DFT results

PBE+D3(BJ) gives Nb2SSe3 in P-6m2 (+1.5% biaxial strain in the (0001) plane, other dimensions held) an E_strained − E_unstrained of 5.916 meV per atom and a ⟨σ_∥⟩ (tension positive) of 2.916 GPa.
PBE gives ZrTi2GeO8 in P2 (uniaxial strain ε = -1.5% along [010]) an E_strained − E_unstrained of 1.327 meV per atom and a uniaxial stress (tension positive) of -2.265 GPa.